Simulation summary

ordered Hg0.375Zn0.625S0.625Se0.375 [P3m1, #156], ε_biax = +2.4% in the (0001) plane, all other strains zero
functional: r2SCAN+rVV10
calculated VBM–CBM gap: 0.22 eV

Ba2GaTe4 [P21/m]
functional: HSE06
volume per atom: 37.2 Å3/atom

Rh4NiAu [P4/mmm, #123]
functional: r2SCAN
electronic density of states near the Fermi level (within about 0.2 eV): 1.516 states/eV per atom
Voigt–Reuss–Hill shear modulus: 99.46 GPa
E_Hill: 261.8 GPa
elastic stiffness coefficient c11: 393.4 GPa
elastic stiffness coefficient c12: 145.8 GPa
elastic stiffness coefficient c13: 191.6 GPa

TiCuAg [I4mm, #107]
functional: LAK
electronic density of states near the Fermi level (within about 0.2 eV): 0.367 states/eV per atom
average Fermi velocity: 4.142 10⁵ m/s
spin polarization around the Fermi energy: 34.64 %
highest spin moment of any atom: 0.490 μ_B

Si7C [Amm2, #38]
functional: HSE06
electronic density of states near the Fermi level (within about 0.2 eV): 0.035 states/eV per atom

ordered Mg0.5Zn0.5In2O4 [F-43m, #216], uniaxial [111] strain of -2.25%
functional: r2SCAN+rVV10
volume per atom: 12.5 Å3/atom

Rb2ZnGeTe4 [I-42m, #121]
functional: PBE0
remark: without LO-TO splitting
highest Γ-point phonon frequency: 241 cm^-1

NiVF6 [R-3, #148]
functional: rVV10
remark: not the ground state
electronic density of states near the Fermi level (within about 0.2 eV): 0.694 states/eV per atom
spin polarization around the Fermi energy: 96.89 %
highest spin moment of any atom: 1.677 μ_B

ordered HgS0.375Se0.125Te0.5 [P3m1, #156]
functional: PET-OMat-S (machine-learned potential)
Voigt–Reuss–Hill shear modulus: 11.85 GPa
E_Hill: 32.27 GPa
elastic stiffness coefficient c11: 55.51 GPa
elastic stiffness coefficient c12: 32.23 GPa
elastic stiffness coefficient c13: 27.06 GPa
elastic stiffness coefficient c33: 66.15 GPa

MgCoGe [P4/nmm, #129], ε_biax = +1.5% in the (001) plane, all other strains zero
functional: HSE06
calculated VBM–CBM gap: 0.00 eV

SrMgYWO6 [Cm, #8], cell parameters taken from CaMgYWO6
functional: LDA
electronic density of states near the Fermi level (within about 0.2 eV): 0.514 states/eV per atom

Sc2Al [I4/mmm]
functional: r2SCAN
room-temperature resistivity: 39.3 micro-ohm cm

Cu2HgO4 [I41/amd]
functional: r2SCAN
remark: doubtful: two programs disagree under PBEsol
c: 11.73 Å

MgWO4 [I41/a, #88]
functional: PBEsol
remark: doubtful: two programs disagree under PBEsol
birefringence n_∥ − n_⊥ relative to the optic axis: 0.035

Lu2ScBiO6 [R3, #146]
functional: rev-vdW-DF2
calculated VBM–CBM gap: 3.12 eV

NiO2 [R-3m]
functional: LDA+U
remark: without LO-TO splitting
highest Γ-point phonon frequency: 697 cm^-1

SrMgPdSi2 [I-4m2]
functional: PET-OMat-S (machine-learned potential)
Voigt–Reuss–Hill shear modulus: 45.34 GPa
E_Hill: 112.2 GPa
elastic stiffness coefficient c11: 113.5 GPa
elastic stiffness coefficient c12: 40.31 GPa
elastic stiffness coefficient c13: 49.57 GPa
elastic stiffness coefficient c33: 139.0 GPa

TiRu3 [P63/mmc, #194]
functional: r2SCAN
electronic density of states near the Fermi level (within about 0.2 eV): 1.154 states/eV per atom

BaScZn2Ge2 [P-3m1, #164]
functional: PBEsol
remark: doubtful
ω_p ∥ c: 2.189 eV
product of resistivity and electron mean free path along the c direction: 41.90 10⁻¹⁶ Ω m²

HfTe2 [P63mc]
functional: LDA
volume per atom: 28.2 Å3/atom

Y6WO12 [R-3, #148], uniaxial [0001] strain of -2.4%
functional: HSE06
average transverse strain: 0.667 %

CClF3 [Cmc21], at 6 GPa
functional: MACE-MPA-0+D3(BJ) (machine-learned potential)
remark: without LO-TO splitting
highest Γ-point phonon frequency: 1073 cm^-1

HfIr [Cmmm, #65]
functional: HSE06
calculated VBM–CBM gap: 0.00 eV

BaPdCdGa [R3m, #160]
functional: PET-OMAD-S (machine-learned potential)
wavenumber of the lowest-lying optical phonon at the Brillouin zone centre (negative if imaginary): 61.67 cm^-1